Simulation summary

rhombohedral Ca4PdO6 (R-3c) was studied in strained cells' levels (r2SCAN, without spin-orbit coupling), where its deformation potential constant for holes equals 1.3 eV. Within strained cells' levels (r2SCAN, without spin-orbit coupling), tetragonal MgAl2SiN4 (I-42m) is found to have a deformation potential constant for holes of 3.6 eV. Within strained cells' levels (r2SCAN, without spin-orbit coupling), Na2GeP2 (Ibam) is found to have a deformation potential constant for holes of 1.4 eV. Within strained cells' levels (r2SCAN, without spin-orbit coupling), K2ZnSnTe4 (I-42m) is found to have a deformation potential constant for holes of 0.9 eV. Ba2Zn2Sb2O (P63/mmc) was studied in strained cells' levels (r2SCAN, without spin-orbit coupling), where its deformation potential constant for holes equals 2.3 eV. tetragonal Ga2GeTe (I-42d) was studied in strained cells' levels (r2SCAN, without spin-orbit coupling), where its deformation potential constant for holes equals 1.8 eV. Within strained cells' levels (r2SCAN, without spin-orbit coupling), CdZnSeS (R3m) is found to have a deformation potential constant for holes of 1.9 eV. Within strained cells' levels (r2SCAN, without spin-orbit coupling), orthorhombic AgPS (Pnma) is found to have a deformation potential constant for holes of 3.0 eV. BeGeAs2 (I-42d) was studied in strained cells' levels (r2SCAN, without spin-orbit coupling), where its deformation potential constant for holes equals 2.2 eV. Within strained cells' levels (r2SCAN, without spin-orbit coupling), M'-YTaO4 (P2/c) is found to have a deformation potential constant for holes of 0.9 eV. wurtzite CdS (P63mc) was studied in strained cells' levels (r2SCAN, without spin-orbit coupling), where its deformation potential constant for holes equals 1.5 eV. Within strained cells' levels (r2SCAN, without spin-orbit coupling), monoclinic In2Te2S (Cc) (temperature: 600, bands: hse06, carriers: holes, doping: 19) is found to have a deformation potential constant for holes of 1.9 eV.